Simulation summary

Q: What does r²SCAN+rVV10 give for LiHgO (space group C2/m)?
A: The field gradient Vzz (Hg) is -66.4 ×10²¹ V/m² and the field gradient's asymmetry (Hg) is 0.14.

Q: What does DFT (r2SCAN) give for Ir2PdAl3 (space group P4/mmm)?
A: The field gradient Vzz (Ir) is 10.0 ×10²¹ V/m², the field gradient's asymmetry (Ir) is 0.00, the quadrupole coupling size (Ir) is 198 MHz and the highest NQR line (Ir) is 99.1 MHz.

Q: What does DFT (r2SCAN) give for Mg₃Rh₂Pt (space group P3̄m1)?
A: The field gradient Vzz (Pt) is 0.44 ×10²¹ V/m² and the field gradient's asymmetry (Pt) is 0.00.

Q: What does DFT (r2SCAN) give for Cr2Pd6Au (space group Fmmm)?
A: The field gradient Vzz (Au) is -8.81 ×10²¹ V/m² and the field gradient's asymmetry (Au) is 0.11.

Q: What does DFT (r2SCAN) give for Ni₃Pt₂Au (space group P4/mmm)?
A: The field gradient Vzz (Pt) is 4.62 ×10²¹ V/m², the field gradient's asymmetry (Pt) is 0.00, the field gradient Vzz (Au) is 6.63 ×10²¹ V/m², the field gradient's asymmetry (Au) is 0.00, the quadrupole coupling size (Au) is 87.7 MHz and the highest NQR line (Au) is 43.8 MHz.

Task: estimate the DFT (r2SCAN) result for Y₃Ir₂Si₂ (space group Pbcm).
Answer: field gradient Vzz (Ir) 34.4 ×10²¹ V/m², field gradient's asymmetry (Ir) 0.17, quadrupole coupling size (Ir) 678 MHz and highest NQR line (Ir) 341 MHz

Task: estimate the DFT (r2SCAN) result for MgPd₅Au₂ (space group I4/mmm).
Answer: field gradient Vzz (Au) 13.2 ×10²¹ V/m² and field gradient's asymmetry (Au) 0.29

Task: estimate the DFT (r2SCAN) result for LaYAu2 (space group P4/mmm).
Answer: field gradient Vzz (Au) -7.00 ×10²¹ V/m², field gradient's asymmetry (Au) 0.00, quadrupole coupling size (Au) 92.5 MHz and highest NQR line (Au) 46.3 MHz